Computed values

With HSE06 hybrid DFT, we obtain for Ti substituting for Sc in MgScCrS4 (space group Imma) (1 in 4) a theoretical energy of the lowest unoccupied state relative to the highest occupied state of 1.648 eV, a total magnetic moment per cell of 13 μ_B and a maximum local spin moment of 2.991 μ_B.

Calculations on Ni substituting for Ga in AgGaGeSe4 (space group I-4) (1 in 5) with r2SCAN meta-GGA yield a theoretical energy of the lowest unoccupied state relative to the highest occupied state of 0.333 eV.

Calculations on Cl incorporated on the O sublattice (Cl_{O}) in tetragonal IrO4Rb3 (space group I4/mmm, no. 139) (25% Cl-doped) with HSE06 hybrid DFT yield a theoretical energy of the lowest unoccupied state relative to the highest occupied state of 2.388 eV, a total magnetic moment per cell of 1 μ_B and a maximum local spin moment of 0.420 μ_B.

With AK13, we obtain for a neutral Ga-on-As antisite (site 5 of 6) in InGaAl4As6 (space group Pm) (24-atom cell) a theoretical energy of the lowest unoccupied state relative to the highest occupied state of 0.000 eV.

Calculations on In incorporated on the Hf sublattice (In_{Hf}) (site 2 of 4) in monoclinic ordered HfS0.25Se0.25Te1.5 (space group Pm, no. 6) (12.5% In-doped) with HSE06+D3(BJ) yield a theoretical energy of the lowest unoccupied state relative to the highest occupied state of 0.000 eV.

With HSE06 hybrid DFT, we obtain for a neutral Sn vacancy (next to 4 Si) in Sn2GeSi9 (space group P1) (24-atom cell) a theoretical energy of the lowest unoccupied state relative to the highest occupied state of 0.000 eV.

Calculations on vanadium incorporated on the Hf sublattice in orthorhombic HfTe5 (space group Cmcm, no. 63) (1-in-6 replacement) with HSE06 hybrid DFT (remark: doubtful: the moment doesn't fit the electron count, so bands are partly filled on this k-mesh) yield a theoretical energy of the lowest unoccupied state relative to the highest occupied state of 0.000 eV, a total magnetic moment per cell of 1.25 μ_B and a maximum local spin moment of 2.010 μ_B.

Calculations on a neutral N vacancy (V_{N}) (site 6 of 8) in monoclinic Ge3In2N8Zn3 (space group Pm, no. 6) (32 atoms/cell) with DFT (PBEsol) yield a theoretical energy of the lowest unoccupied state relative to the highest occupied state of 0.000 eV.